First-principles data

formula; symmetry; system; theory; remark; result
wurtzite AlN; P63mc; B on Al's site next to interstitial H, charge 0, spin 1/2, about Cs symmetry, nucleus: Al with 4 N at 1.89 to 1.96 Å, 3.28 Å from the atom with the most spin; DD-PBE0 on HSE06 geometries; "this charge is never the stable one; the isotropic part lacks core polarization"; "isotropic component of the aluminum-27 hyperfine interaction 69.5 MHz; axial part b of the aluminum-27 hyperfine interaction (A∥ = A_iso + 2b) 3.29 MHz"
molybdenum monocarbide (MoC); P-6m2; vacancy-assisted Cr migration, Mo-site species + V_Mo pair, chemical-potential range cut off by elemental precipitation or spontaneous vacancies, stability against other compounds not imposed; r2SCAN; "this method missed its lab check; diffusion in real samples may be far faster"; "Ea for diffusion, equilibrium cv, Mo-rich 8.87 eV; Ea for diffusion, equilibrium cv, C-rich 8.45 eV"
an O vacancy near the interface of SiO2 on Si0.75Ge0.25(001) strained to Si; -; 0.9 Å into the Si0.75Ge0.25 from interface 1, total charge 0, reaction: among the atoms of Si-Si + NH3, a step that breaks N-H and forms Si-H; RPBE; "one path at one site in one model; a more direct path may be much lower; not checked against measurements"; "activation energy of the forward reaction 0.68 eV; reverse barrier 0.75 eV"
OH-terminated α-cristobalite SiO2(101) with 4.9 single Si-OH groups per nm²; -; band of the bend of OH bonded to Si and Zr (one mode per cell) at the reacting site after the step Zr-O-H* + HfCl4 → Zr-O-HfCl3* + HCl (earlier: ZrCl4 binds at O-H and loses Cl as HCl, then H2O replaces the grafted group's Cl with OH, releasing HCl (three times)), 1.6 nm² supercell; rev-vdW-DF2; "not checked against measurements; the product may have lower forms"; infrared band strength per cell for out-of-plane polarisation 120 km/mol
ZrSiO4; I41/amd; F on O's site next to N on O's site, charge +1, spin 1/2, about Cs symmetry; DD-PBE0 on HSE06 geometries; -; "total fluorine spin population 0.00 electrons; total nitrogen spin population 0.88 electrons; total oxygen spin population 0.13 electrons; total silicon spin population 0.01 electrons; total zirconium spin population -0.02 electrons"
gallium arsenide (GaAs); F-43m; F_i at the As-terminated core of the Lomer dislocation, Burgers vector 1/2⟨110⟩, line along ⟨110⟩, glide plane (001), core structure: 5/7 ring, one defect per 16.0 Å of line; r2SCAN; the crystal between the cell's cores is strongly sheared; "nearest-neighbor distance of F in bulk, q = -1 2.30 Å; Lowdin charge of F, bulk defect in charge state -1 -0.52 e"
amorphous In-Ga oxide (In:Ga = 2:1); -; "O atom (bonded to 1 In and 3 Ga; to 3 Ga without the defect; 2.79 Å from the defect) at an O vacancy holding one H (charge -1; as H on metal; the missing O was bonded to 2 In and 2 Ga; nearest metals In at 1.9 Å, Ga at 1.9 Å, Ga at 2.1 Å, In at 2.6 Å and Ga at 3.5 Å)"; HSE06 on r2SCAN geometries; "such values missed their lab check; a learned potential made the glass; metals trap two of the electrons, and in HSE06 such forms are almost never as stable as charge +1"; ¹⁷O QCC (C_Q) 2.71 MHz
the second transition state in the aqueous cleavage of the Si-Ge bond of Si(OH)F2-GeH3 (a cluster model of SiGe) by F⁻; -; "3 further explicit waters, etchant at 1 mol/L, associative path; at this point: Si-Ge breaks"; ωB97M-V/SMD//B3LYP-D4; -; "Si(central)–Ge(leaving) Wiberg index 0.18; IAO partial charge of the central Si 2.05 e; q_IAO(leaving Ge) -0.34 e"
a shorted capacitor of polar (Pca21) ZrO2 (111) between Ru(0001) electrodes; -; 6 cation planes thick, hcp Ru strained to fit the film, abrupt single-domain model, polarization counted from cubic fluorite, with 1/2 N added for each outermost cation at its top interface, polarized away from the top interface, at the interface that the polarization points toward; r2SCAN+rVV10; not checked against measurements; "out-of-plane separation Δz between the film's outermost cations and the electrode's terminating plane 2.81 Å; buckling of the interfacial electrode plane 0.16 Å; Q_Bader/A of the electrode's nearer half -0.64 e/nm²; avg. Bader charge, outermost film O -1.28 e; maximum height of the film's O atoms above its outermost cation plane 0.80 Å"
amorphous Ga-Zn oxide (Ga:Zn = 1:2); -; "Zn atom (bonded to 4 O; 3.84 Å from the defect) at interstitial H (charge +1; as a hydroxyl; nearest metals Zn at 2.4 Å, Zn at 2.5 Å, Zn at 2.6 Å, Zn at 3.2 Å and Zn at 3.2 Å)"; LAK on r2SCAN geometries; "such values missed their lab check; a learned potential made the glass"; C_Q(⁶⁷Zn) 33.2 MHz
[HfF4(H2O)4] (solvent: water); -; dodecahedral, S = 0; ωB97M-V/SMD//B3LYP-D4 with 12 explicit outer waters; -; total IAO charge on the outer water molecules 0.11 e
bare Si0.5Ge0.5(100) with buckled dimers (p(2×2)); -; etch step ClF3(g) → ClF (near the surface, with no covalent bond to it) + F (on 1 Ge) + F (on 1 Si) (ClF3 breaking its Cl-F bond), 1.22 nm² supercell; RPBE//r2SCAN+rVV10; "not checked against measurements; a lower product lies off this path; one random arrangement of the alloy"; E_rxn (product minus isolated reactants) -5.73 eV
In-Ga-Zn oxide (amorphous, 1:1:4 metal atomic ratio); -; "Zn atom (bonded to 4 O; 3.86 Å from the defect) at an O vacancy with one H 4.2 Å away (charge -1; as H on metal; the missing O was bonded to 1 In and 3 Zn; the metals nearest to the vacant site are Ga at 1.5 Å, In at 1.8 Å, Zn at 2.5 Å, Zn at 2.6 Å and Zn at 3.3 Å)"; HSE06 on r2SCAN geometries; "such values missed their lab check; a learned potential made the glass; metals trap two of the electrons, and in HSE06 such forms are almost never as stable as charge +1; the sign means little, as η is near 1"; C_Q(⁶⁷Zn) 22.0 MHz
otherwise clean Si(001)-2×1 at ε∥ = +3.0%; -; "reaction PH2* → PH* + H* (decomposition of an adsorbed fragment; the group's H moves to a surface Si atom that is two bonds from its site, and its P atom bonds to a surface Si atom that is two bonds from its site) at the two atoms of one dimer (Si-PH2 and Si-H), surface cell area 2.51 nm²"; RPBE//r2SCAN+rVV10; "r2SCAN+rVV10 missed its lab check on barriers; a bare dimer is flat rather than buckled in some state; a spin crossing wasn't calculated; its electronic state is in doubt; on this stretched face a flat dimer may be lower"; activation barrier, largest rise from a minimum to a saddle 1.15 eV
ZnF2 surface with (110) orientation; -; "ligand transfer F* + AlCl(CH3)2 → CH3* + AlFCl(CH3), which hands CH3 to a top Zn atom (originally bonded to 5 F; already with 1 CH3 in place of as many F), surface unit cell of 1.65 nm²"; HSE06-D3(BJ)//r2SCAN+rVV10; not checked against measurements; "adsorption energy before reaction (negative if bound) -2.15 eV; reaction energy before product desorption, relative to the separated reactants -1.18 eV"
amorphous Ga2O3; -; "13 non-hydroxyl O atoms (those within 4 Å of the defect) at interstitial H (charge +1; as a hydroxyl; nearest metals Ga at 2.5 Å, Ga at 2.5 Å, Ga at 2.8 Å, Ga at 2.9 Å and Ga at 3.2 Å)"; r2SCAN; "not checked against measurements; a learned potential made the glass; includes a lasting rearrangement of the glass; without the cell's charged background, about 0.2 eV higher per unit of positive charge"; mean initial-state chemical shift in O 1s binding energy with respect to the same sites in the defect-free host 0.08 eV
AlIr; Pm-3m; vacancy-assisted Nb migration, substituting for Ir, as a complex with a vacant Ir site; r2SCAN; "not checked against measurements; the ideal crystal is unstable in this method"; impurity–vacancy binding energy (positive if attractive) 0.08 eV
4H-silicon carbide; -; B at the Si position paired with vanadium at the Si position, 4H polytype, charge 0, on the Si site with 4 C at 1.89 to 1.90 Å and the Si site with 4 C at 1.88 to 1.89 Å, atom: C with 1 B at 1.82 Å, 1 V at 1.90 Å and 2 Si at 1.90 Å, 1.8 Å from the defect; r2SCAN; -; "ground-state Bader charge of C -2.12 e; Bader charge difference Δq of C (defective minus pristine crystal) 0.61 e"
Sb substituting for Si at the coincidence interface of tetragonal MoSi2(110) with N-terminated TiN(111); -; one solute atom per 0.71 nm², matched at 4:9 surface cells, rotated by 0.1°, TiN strained by 0.9% and 0.6%; RPBE; "the same calculation in r2SCAN missed its lab check; an idealized interface, with no sites tried inside the TiN; the fracture surfaces are metastable"; Rice-Wang ΔW_sep per solute, solute retained on the cleaved TiN surface (< 0 embrittling) 0.07 eV
zinc oxide (ZnO); P63mc; B4 structure, stretched in the [0001] direction, other stresses relaxed to a constant 2 GPa hydrostatic tension, stress and strain as increments from the hydrostatic state; PBEsol; -; "Cauchy stress at 1% tensile strain 1.53 GPa; Cauchy stress at 2.5% tensile strain 3.93 GPa; Cauchy stress at 5% tensile strain 8.21 GPa; Cauchy stress at 7.5% tensile strain 12.8 GPa; Cauchy stress at 10% tensile strain 17.3 GPa; Cauchy stress at 12.5% tensile strain 21.5 GPa"
In-Ga-Zn oxide (amorphous, 5:1:6 metal atomic ratio); -; O atom (bonded to 1 In, 1 Ga and 1 Zn at 1.85 to 2.14 Å), quenched structure 7, no defects; r2SCAN; "such values missed their lab check; a learned potential made the glass"; "¹⁷O QCC (C_Q) 4.41 MHz; asymmetry ηQ of the quadrupole coupling tensor 0.48"
reaction MoCl5* + Al* → MoCl4* + AlCl* on Mo(321) precovered with 5.4 Al per nm²; -; 1.11 nm² surface supercell; harmonic transition-state theory on r2SCAN+rVV10//rev-vdW-DF2; "the same calculation in rev-vdW-DF2 missed its lab check on clean surfaces' barriers; it may split as it lands; may be too fast, as any rise to the separated fragments isn't counted"; "log10(kf/s⁻¹) at 200 °C, per site at unit coverages 10.9; log10(kf/s⁻¹) at 300 °C, per site at unit coverages 11.3; log10(kf/s⁻¹) at 400 °C, per site at unit coverages 11.6"
third intermediate in the aqueous cleavage of the Ge-N bond of GeF3-NHGe(OH)3 (a cluster model of the oxidised surface of a nitride of Ge) by OH⁻; -; "3 further explicit waters, etchant at 1 mol/L, associative path; at this point: adduct"; ωB97M-V/SMD//B3LYP-D4; -; "Ge(central)–N(leaving) Wiberg index 0.66; IAO partial charge of the central Ge 1.75 e; q_IAO(leaving N) -1.08 e"
anatase TiO2 co-doped with 1 Dy substituting for Ti and 1 interstitial H per 16 formula units; -; most stable of the configurations tested, unstressed, P1 space group, axes in the ideal anatase setting with a ≤ b; LDA; "not checked against measurements; functionals disagree on whether it's polar; includes local shifts around the defects"; "average polar displacement of Ti along a 0.004 Å; average b-axis polar displacement of titanium atoms 0.002 Å; average polar displacement of Ti along c 0.004 Å"
bond-breaking step that turns adsorbed SiFN(CH3)2 into adsorbed SiN(CH3)2 plus fluorine adatom on Co/Si-terminated CoSi2(110); -; -; harmonic transition-state theory on RPBE//rev-vdW-DF2; the surface itself rearranges; "log10 of the forward rate coefficient in s⁻¹ at 200 °C 12.4; log10 of the forward rate coefficient in s⁻¹ at 300 °C 12.8; log10 of the forward rate coefficient in s⁻¹ at 400 °C 13.1"
In-Ga-Zn oxide (amorphous, 10:1:1 metal atomic ratio); -; "O atom (bonded to 3 In; 3.93 Å from the defect) at an O vacancy (charge 0; the missing O was bonded to 4 In; nearest metals In at 1.8 Å, In at 2.0 Å, In at 2.4 Å, In at 2.7 Å and In at 3.9 Å)"; HSE06 on r2SCAN geometries; "such values missed their lab check; a learned potential made the glass"; ¹⁷O QCC (C_Q) 3.46 MHz
product complex of the gas-phase ligand exchange Hf(N(CH3)2)3Cp + Si2H6 → HfH(N(CH3)2)2Cp + CH3N(CH3)SiH2SiH3; -; 2S+1 = 1; ωB97X-D3(BJ); -; "d(Si–N) for the bond formed by the reaction 1.83 Å; Si–N Mayer BO (bond made in the reaction) 0.80"
β-silicon nitride; P63/m; C_N-Mg_Si associate, charge 0, spin 1/2, on the N site with 3 Si at a mean 1.73 Å, about C1 symmetry, nucleus: Mg with 3 N at 1.90 to 1.92 Å and 1 C at 2.27 Å, part of the defect, 2.27 Å from the atom with the most spin; HSE06; the isotropic part lacks core polarization; "magnesium-25 hyperfine interaction along the principal axis of weakest coupling -2.72 MHz; intermediate-magnitude principal value of the ²⁵Mg hyperfine tensor -2.79 MHz; principal value of A(²⁵Mg) with the greatest magnitude -9.52 MHz"
the aqueous cleavage of the Si-N bond of Si(NHSiH3)2(OH)-NHSiH3 (a cluster model of silicon nitride) by water (helped by H2SO4); -; 3 further explicit waters, etchant at 1 mol/L, its parts already together, associative path; ωB97M-V/C-PCM//B3LYP-D4; this method missed its lab check; Gibbs energy of the third reaction intermediate (adduct) minus the summed Gibbs energies of the individual reactants at 25 °C -13.0 kJ/mol
solid Cr(C9H21OSi)4 (C9H21OSi has SMILES CC(C)(C)[Si](C)([O-])C(C)(C)C); -; molecular crystal, space group C2/c, 2 formula units per primitive cell, an ordered model of a disordered crystal; r2SCAN-D4//rev-vdW-DF2; the same calculation in rev-vdW-DF2 missed its lab check on differences between like compounds; "sublimation energy excluding zero-point and thermal contributions 159.4 kJ/mol; subl. enthalpy (298 K, ΔE_static − 2RT approximation) 154.5 kJ/mol; change in D4 dispersion energy on sublimation (static, gas minus crystal) 126.7 kJ/mol"
third transition state in the aqueous cleavage of the Ge-Ge bond of GeH2(GeH3)-GeH3 (a cluster model of germanium) by F⁻; -; "4 further explicit waters, etchant at 1 mol/L, direct path with no adduct; at this point: H transfer"; B3LYP-D4/C-PCM; -; "Ge–Ge_LG distance (LG: leaving group) 4.391 Å; magnitude of the unstable-mode frequency 1391 cm⁻¹"
titanium disilicide (TiSi2); Cmcm; Ca_Si defect, most stable of the symmetry-inequivalent sites; PBEsol on r2SCAN geometries; not checked against measurements; defect formation energy of dissolved Ca, chemical potentials fixed by bulk Ca and bulk Si 2.75 eV